Simulation summary

gaseous Sb(OEt)3 (name: triethoxoantimony) was studied in ωB97M-V without VV10//ωB97X-D3(BJ), where its total dipole moment equals 1.34 D. A Sn_Hf center in monoclinic HfO2 (overall spin moment 1 μB when the defect charge is +1, 0 μB when it is 0) was studied in HSE06 (remark: the host also self-traps holes; such energies were too low in their lab check), where its vertical photoionization energy for hole emission from charge state +1 equals 1.39 eV. Within ωB97M-V//ωB97X-D3(BJ), the gas-phase dissociation MgCl(SMe)⁻ → Mg(SMe)⁻ + Cl (remark: not checked against measurements) is found to have a ΔE_diss(0 K) of 4.28 eV. Within rev-vdW-DF2, COOH adsorbed on Mo(110) precovered with 7.1 F per nm² (1.12 nm² cell) is found to have a minimum bond length from adsorbed-species oxygen to surface molybdenum of 2.18 Å, a minimum bond length from adsorbed-species carbon to surface molybdenum of 2.16 Å, a r_max(O–C), adsorbate-internal bonds of 1.36 Å and an adsorbate O–H bond length of 0.98 Å. Within r2SCAN ΔSCF on r2SCAN+rVV10 geometries, a C atom (in C10H23MoN3; bonded to 2 H and N) of the adsorbed product of the step O-Mo(NtBu)2(NMe2)* + O → O-Mo(NtBu)2(NMeCH2)* + OH (earlier: Mo(NtBu)2(NMe2)2 binds at O-H and loses NMe2 as HNMe2) on (101)-oriented α-cristobalite SiO2 with a single-silanol surface concentration of 4.9 × 10¹⁴ cm⁻² (adsorbed at a surface density of 0.61 × 10¹⁴ per cm²) (remark: not checked against measurements; the product may have lower forms; less sure, as electrons probably drifted into a level that the hole pulls down) is found to have a core-level C 1s binding-energy shift (relative to C bonded to 3 H and N in gaseous Mo(NtBu)2(NMe2)2) of -0.12 eV and a final-state (screening) part of the C 1s shift (relative to C bonded to 3 H and N in gaseous Mo(NtBu)2(NMe2)2) of -2.15 eV. the gas-phase ion-pair process e⁻ + W(OH)4 → W(OH)3⁺ + OH⁻ + e⁻ was studied in PBE0-D3(BJ)//ωB97X-D3(BJ) (remark: not checked against measurements), where its 0 K thermochemical limit for the reaction equals 9.10 eV. An As_Mg center in Al2MgO4 spinel was studied in DD-RSH-CAM, where its closest arsenic–oxygen distance, charge state +3 equals 1.69 Å, its displacement of As from the lattice site in charge state +3 equals 0.01 Å, its closest arsenic–oxygen distance, charge state +1 equals 1.98 Å, its displacement of As from the lattice site in charge state +1 equals 0.00 Å, its closest arsenic–oxygen distance, charge state 0 equals 1.97 Å and its displacement of As from the lattice site in charge state 0 equals 0.49 Å. solid Ta(C5H15N2Si)2(C6F5N)Cl (C5H15N2Si has SMILES CN(C)[N-][Si](C)(C)C, C6F5N has SMILES [N-2]c1c(F)c(F)c(F)c(F)c1F) (crystal of discrete molecules packed in P21/c, 4 f.u. in the primitive cell) was studied in r2SCAN-D4//rev-vdW-DF2 (remark: the same calculation in rev-vdW-DF2 missed its lab check on differences between like compounds), where its magnitude of the static lattice energy (vibrations neglected) equals 134.9 kJ/mol, its enthalpy of sublimation at 298 K, estimated as the static sublimation energy minus 2RT equals 130.0 kJ/mol and its dispersion component (D4) of the static energy of sublimation equals 82.6 kJ/mol. the reaction MoHCp2* → MoH(Cp)* + (Cp)* on Mo/N-terminated β-Mo2N(001) was studied in optB88-vdW//rev-vdW-DF2 (remark: the same calculation in rev-vdW-DF2 missed its lab check; no saddle, as the path falls straight to the products; the top lies below the separated reactants or products), where its barrier along the proposed path, relative to the adsorbed reactant equals -0.07 eV. Li diffusing by the vacancy mechanism in cubic AlRu (Pm-3m, no. 221) (on the Al sublattice, in a pair with one Al vacancy) was studied in r²SCAN (remark: not checked against measurements; a structure wasn't relaxed in its final electronic state; the vacancy wasn't relaxed in its final electronic state), where its solute–vacancy binding energy (positive = attractive) equals 0.29 eV. orthorhombic In4Ni2Lu5 (Pbam, no. 55) (structure optimized with r2SCAN, axes chosen so that b > a > c) was studied in HSE06, where its ballistic-limit conductance per cross-sectional area, current crossing the (111) plane equals 0.470 ×10¹⁵ S/m². Ga on Si's site next to Zn on Si's site in diamond cubic Si (Fd-3m) (charge -1, atom: Zn with 3 Si at 2.32 Å and 1 Ga at 2.88 Å, part of the defect) was studied in HSE06 ΔSCF on r2SCAN geometries (remark: such values missed their lab check, which had only other elements; one k-point can split like atoms by about 0.3 eV), where its Zn 2p XPS chemical shift vs. Zn on the Si site (q = -2) equals 1.04 eV. O2 as a molecular interstitial in an amorphous Ga2O3 matrix (void-adjacent site where it sits as triplet O2 in charge state 0, neither O bonded to a metal) was studied in r²SCAN (remark: a learned potential made the glass; not checked against measurements, and a related check on crystals missed; one site in one model), where its (2-/0) CTL below the CBM equals 1.01 eV, its (-/0) CTL below the CBM equals 1.18 eV and its (2-/-) CTL below the CBM equals 0.84 eV. a silicon dangling bond backed by one atom each of germanium, oxygen and silicon with added hydrogen close to where HfO2/SiO2 meets Si0.75Ge0.25(001) strained to silicon (0.6 Å inside Si0.75Ge0.25 from interface 1, the top Si0.75Ge0.25 (001) surface capped by SiO2) was studied in HSE06 (remark: one site in one model; a lower structure may be missing; this method missed its lab check), where its binding energy (positive if bound) relative to interstitial H 6.6 Å into the Si0.75Ge0.25 (Fermi level at the VBM of Si0.75Ge0.25) equals 2.05 eV, its binding energy (positive if bound) relative to interstitial H 6.6 Å into the Si0.75Ge0.25 (Fermi level at mid-gap of Si0.75Ge0.25) equals 2.77 eV and its binding energy (positive if bound) relative to interstitial H 6.6 Å into the Si0.75Ge0.25 (Fermi level at the CBM of Si0.75Ge0.25) equals 2.40 eV. An In atom (bonded to 6 O at 2.08 to 2.27 Å) in indium zinc oxide (amorphous, 1 In per 1 Zn) (defect-free, melt-quenched sample 2) was studied in LAK on r2SCAN geometries (remark: such values missed their lab check, which had only other elements; a learned potential made the glass), where its ¹¹⁵In NQCC (C_Q) equals 123 MHz. A Si_Sb center in orthorhombic Sb2Se3 (Wyckoff position 4c, coordinated by 5 Se at an average distance of 2.84 Å) was studied in r2SCAN+rVV10 with HSE06 band edges (remark: a lower state may be missing; this method missed its lab check), where its maximum stable charge state, q_max equals 1 e.